Computed values

Formula  Symmetry  System  Method  Remark  Result
one S atom on suspended monolayer hexagonal BN with a tetravacancy of one N and its three bonded neighbours  -  -  HSE06-D3(BJ) on r2SCAN+rVV10 geometries  barely checked against measurements; bonds of the sheet break open  lowest-energy-site energy relative to adsorption on the pristine layer -5.99 eV
R3m-phase InGaZnO₄ doped on the In site at Y/(Y + In) = 11.1 at.% (1.4×10²¹ Y atoms/cm³)  -  crystalline, Ga and Zn in distinct layers, ordered neutral dopants, lattice constants fixed at pristine r2SCAN values, SOC neglected  LAK on r2SCAN geometries  not checked against measurements  number of free carriers per dopant atom in the host bands 0.00
cyclo[C(CH2)CCCHCH(O)] adsorbed on Ir(100)  -  -  rev-vdW-DF2  -  sum of net atomic Bader charges over the adsorbate -0.93 e; work function change upon adsorption at one adsorbate per 1.19 nm² -0.60 eV; highest harmonic wavenumber of the adsorbate 3071 cm^-1
amorphous In-Ga-Zn-O (In:Ga:Zn = 1:4:1)  -  O atom (bonded to 3 Ga at 1.81 to 1.93 Å), pristine, quenched model 8  HSE06 on r2SCAN geometries  such values missed their lab check; a learned potential made the glass  ¹⁷O QCC (C_Q) 5.07 MHz
orthorhombic HfO₂  Pca2₁  Sc at the Hf position, charge 0, spin 1/2, about C1 symmetry, nucleus: O with 3 Hf at 2.04 to 2.16 Å, 2.74 Å from the atom with the most spin  r2SCAN on HSE06 geometries  a lower, rearranged state exists; the electron may be partly the host's own; in a test radical the isotropic part was over 25% off the all-electron value  ¹⁷O A_iso -5.94 MHz; axial component of the ¹⁷O hyperfine tensor, (A∥ − A_iso)/2 -5.27 MHz
Ni(111) surface with an adatom  -  reaction Ni(tfac)2* → Ni(tfac)2(g) (tfac = trifluoroacetylacetonate) at the added Ni atom (originally bonded to 3 Ni), surface unit cell of 1.30 nm²  rev-vdW-DF2//r2SCAN+rVV10  not checked against measurements; another spin state is close in energy; crowded by its periodic images  energy change on desorption of the etch product 2.20 eV
α-In₂Se₃-type monolayer Al₂SeTe₂ (Se-Al-Te-Al-Te, bottom to top)  -  optimized from a polar initial structure, lower metal tetrahedrally and upper metal octahedrally coordinated  DFT (PBEsol)  not checked against measurements; rough, as the gap is nearly or fully closed; another form is lower than the polar one  out-of-plane distance Δz between the two surface atomic planes 6.71 Å; height of the middle anion above the metals' mean 0.424 Å; P_2D (out of plane, positive upward) -10.92 pC/m; V(top vacuum) − V(bottom vacuum) -1.233 V
cubic Mo₃Si  Pm3̄n  Al at the Si position, element-rich limits at μi = μi(pure element) or where a vacancy formation energy reaches zero, other compounds neglected  PBEsol on r2SCAN geometries  not checked against measurements  solution energy of Al under Mo-rich conditions, relative to bulk Al -1.02 eV; solution energy of Al under Si-rich conditions, relative to bulk Al 0.46 eV
α-cristobalite SiO2(101) with 4.9 single silanols per nm²  -  etch step (*NH)(*O)2SiF + HF(g) + NH3(g) → (*O)2SiF2···*NH2 + NH3(g) (HF adding across the Si-N back bond, with NH3 as the proton's relay; NH in place of one of the site's O neighbours), 1.63 nm² cell  transition-state theory on ωB97M-V//r2SCAN+rVV10  r2SCAN+rVV10 missed its lab check on barriers; a higher saddle may lie on the way; the products lie above the transition state; the saddle covers only a later part of the step  log10 k (k in s⁻¹) at 25 °C, starting from the adsorbed state 4.0; log10 k (k in s⁻¹) at 250 °C, starting from the adsorbed state 7.7; log10 k (k in s⁻¹) at 600 °C, starting from the adsorbed state 9.6
clean W(100) surface  -  one impact of a neutral 25 eV He atom, incident at 90° to the surface plane, undeflected path 1.81 Å from one W and 1.89 Å from a second, both in the topmost layer, target temperature 0 K, depth increasing inward from the highest host atom  r2SCAN molecular dynamics  the total energy wasn't well conserved; one trajectory, not a mean  ΔE_pot at 0.4 fs 0.06 eV; ΔE_pot at 2.3 fs 0.19 eV; ΔE_pot at 4.1 fs 0.51 eV; ΔE_pot at 6 fs 1.20 eV; ΔE_pot at 8 fs 2.76 eV; ΔE_pot at 10 fs 4.89 eV
near-interface N_O in an a-HfO₂/a-In₃GaZn₂O₈ stack  -  distance to interface 1 = 0.5 Å, in a-HfO₂, nearest neighbors 2 × Hf, 1 × In, 1 × Zn  HISS  one site in one model; a metastable level in HSE06; not converged with the cell's size; the same calculation in HSE06 missed its lab check  thermodynamic transition level ε(+2/-1) relative to the valence band maximum of amorphous In₃GaZn₂O₈ 1.78 eV
C-type O₃Y₂  -  pair made of Al at the Y position and Ca at the Y position, charge 0, spin 1/2, on the Y site with 6 O at a mean 2.28 Å and the Y site with 6 O at a mean 2.28 Å, about C1 symmetry, nucleus: Al with 4 O at 1.83 to 1.88 Å, part of the defect, 2.86 Å from the atom with the most spin  r2SCAN on HSE06 geometries  a lower, rearranged state exists  e²qQ/h of ²⁷Al -3.98 MHz; integrated spin magnetization in the atom's Voronoi volume -0.006 electrons